Cu$_3$Al [P2$_1$/m], Zn on the Al site, 12.5% Zn doping
functional: r2SCAN meta-GGA
cell parameter a: 4.318 Å
unit cell dimension b: 2.682 Å
cell length c: 8.776 Å
mean distance between the dopant and its 12 nearest neighbours: 2.610 Å
lattice volume change on a per-atom basis: -0.335 %